Computed values

Q: What does transition-state theory on rev-vdW-DF2//r2SCAN+rVV10 give for the reaction O-H* + Mo(MeCp)(CO)2(NO) → O-Mo(CO)2(NO)* + MeCpH (Mo(MeCp)(CO)2(NO) = dicarbonyl(methylcyclopentadienyl)(nitrosyl)molybdenum) at a full inhibitor layer of aniline (bound by aniline + OH* → C6H6N* + H2O; 4.5 per nm²) on amorphous Al2O3 with 7.2 OH per nm² (1.11 nm² cell, gas at 10 Pa) (remark: not checked against measurements; from a constrained structure, not a true saddle; one patch of a glass that a learned potential made; the slab has a lower form; with estimated vibrations)?
A: The log10 of the rate constant of the reaction from the adsorbed state in s⁻¹ (250 °C) is -61.8.

Q: What does transition-state theory on HSE06-D3(BJ)//r2SCAN+rVV10 give for the reaction O-H* + AlMe2(OiPr) → O-AlMe(OiPr)* + CH4 (AlMe2(OiPr) = isopropoxodimethylaluminium) at a full inhibitor layer of acetic acid (bound by AcOH + OH* → C2H3O2* + H2O; 3.4 per nm²), less one molecule per cell, on a-SiO2 (4.1 OH/nm²) (1.45 nm² surface unit cell, gas-phase pressure of 10 Pa) (remark: not checked against measurements; one patch of a glass that a learned potential made; the slab has a lower form; with estimated vibrations)?
A: The log10 of the rate constant of the reaction from the adsorbed state in s⁻¹ (250 °C) is 5.2.

Q: What does transition-state theory on optB88-vdW//r2SCAN+rVV10 give for the reaction Ru(PhEt)(Et-chd) → Ru(PhEt)* + Et-chd* (Ru(PhEt)(Et-chd) = (1-ethyl-1,4-cyclohexadiene)(ethylbenzene)ruthenium) at a full inhibitor layer of acetylacetone (enol) (bound by Hacac → C5H7O2* + ½ H2; 2.5 per nm²), less one molecule per cell, on bare Ru(0001) (1.57 nm² cell, gas at 10 Pa) (remark: not checked against measurements; from a constrained structure, not a true saddle; the inhibitors move aside, over an unknown barrier; with estimated vibrations)?
A: The log10 of the rate constant of the reaction from the adsorbed state in s⁻¹ (250 °C) is -11.3.

Task: estimate the transition-state theory on rev-vdW-DF2//r2SCAN+rVV10 result for the reaction [C4H9O3P]H* + Ru(EtCp)2 → [C4H9O3P]Ru(EtCp)* + EtCpH (Ru(EtCp)2 = bis(ethylcyclopentadienyl)ruthenium) at a full inhibitor layer of butylphosphonic acid (bound by BuPO3H2 + OH* → PC4H10O3* + H2O; 5.6 per nm²), less one molecule per cell, on Cu2O(100) with 5.6 bridging OH per nm² (a model of copper's native oxide) (1.43 nm² cell, gas at 10 Pa) (remark: not checked against measurements; from a constrained structure, not a true saddle; the reference layer relaxed to a lower form; with estimated vibrations).
Answer: log10 of the rate constant of the reaction from the adsorbed state in s⁻¹ (250 °C) -36.0

Q: What does transition-state theory on optB88-vdW//r2SCAN+rVV10 give for the reaction N-H* + Mo(C6H6)2 → N-Mo(C6H6)(C6H6·H)* on non-crystalline Si3N4 with 4.3 surface NH2 and 4.3 surface NH per square nanometer (1.16 nm² surface unit cell, gas-phase pressure of 10 Pa) (remark: r2SCAN+rVV10 missed its lab check on sticking probabilities; a lower path may exist; an approximate top, which may be no true saddle; its edge-sharing tetrahedra may be unusually reactive; one patch of a glass that a learned potential made; the slab has a lower form)?
A: The log10 of the rate constant of the reaction from the adsorbed state in s⁻¹ (250 °C) is -4.2.

Q: What does transition-state theory on rev-vdW-DF2//r2SCAN+rVV10 give for the reaction Hf(NMe2)4 → Hf(NMe2)3* + NMe2* (Hf(NMe2)4 = tetrakis(dimethylamido)hafnium) at a full inhibitor layer of aniline (bound by aniline → C6H6N* + ½ H2; 2.6 per nm²) on clean (110) facet of Mo (1.54 nm² surface unit cell, gas-phase pressure of 10 Pa) (remark: not checked against measurements; from a constrained structure, not a true saddle; with estimated vibrations)?
A: The log10 of the rate constant of the reaction from the adsorbed state in s⁻¹ (250 °C) is -22.0.

Task: estimate the transition-state theory on optB88-vdW//r2SCAN+rVV10 result for the reaction [CH2O]* + Mo(NtBu)2(NMe2)2 → NMe2* + [CH2O]Mo(NtBu)2(NMe2)* (Mo(NtBu)2(NMe2)2 = bis(tert-butylimido)bis(dimethylamido)molybdenum) at a full inhibitor layer of trimethoxy(propyl)silane (bound by Si(nPr)(OMe)3 → SiC5H13O2* + CH2O* + ½ H2; 2.0 per nm²), less one molecule per cell, on clean (110) facet of W (1.48 nm² surface unit cell, gas-phase pressure of 10 Pa) (remark: not checked against measurements; an unconfirmed saddle; the reference layer relaxed to a lower form; with estimated vibrations).
Answer: log10 of the rate constant of the reaction from the adsorbed state in s⁻¹ (250 °C) 3.6

Q: What does transition-state theory on rev-vdW-DF2//r2SCAN+rVV10 give for the reaction O-H* + HfCp(OMe)3 → O-Hf(OMe)3* + CpH (HfCp(OMe)3 = (cyclopentadienyl)trimethoxohafnium) on a-HfO2 (6.7 OH/nm²) (1.19 nm² surface unit cell, gas-phase pressure of 10 Pa) (remark: this method missed its lab check on sticking probabilities; one patch of a glass that a learned potential made; with estimated vibrations)?
A: The log10 of the rate constant of the reaction from the adsorbed state in s⁻¹ (250 °C) is 4.9.

Q: What does transition-state theory on ωB97M-V//r2SCAN+rVV10 give for the reaction Si(nPr)(OMe)3 → Si(nPr)(OMe)2* + OMe* (Si(nPr)(OMe)3 = trimethoxy(propyl)silane) on amorphous Ta2O5 with 4.7 OH per nm² (1.27 nm² cell, gas at 10 Pa) (remark: r2SCAN+rVV10 missed its lab check on sticking probabilities; one patch of a glass that a learned potential made; the slab has a lower form)?
A: The log10 of the rate constant of the reaction from the adsorbed state in s⁻¹ (250 °C) is 4.0.

Q: What does transition-state theory on rev-vdW-DF2//r2SCAN+rVV10 give for the reaction PhSH → SH* + C6H5* (PhSH = benzenethiol) on clean (111) facet of Cu (0.88 nm² surface unit cell, gas-phase pressure of 10 Pa) (remark: this method missed its lab check on sticking probabilities; with estimated vibrations)?
A: The log10 of the rate constant of the reaction from the adsorbed state in s⁻¹ (250 °C) is 3.2.

Q: What does transition-state theory on rev-vdW-DF2//r2SCAN+rVV10 give for the reaction Ru(EtCp)(dmpd) → Ru(EtCp)* + dmpd* (Ru(EtCp)(dmpd) = (2,4-dimethylpentadienyl)(ethylcyclopentadienyl)ruthenium) at a full inhibitor layer of pyridine (bound by pyridine → C5H4N* + ½ H2; 4.5 per nm²) on clean TiN (100) facet (1.78 nm² surface unit cell, gas-phase pressure of 10 Pa) (remark: not checked against measurements; from a constrained structure, not a true saddle; its electronic state is in doubt; with estimated vibrations)?
A: The log10 of the rate constant of the reaction from the adsorbed state in s⁻¹ (250 °C) is -74.7.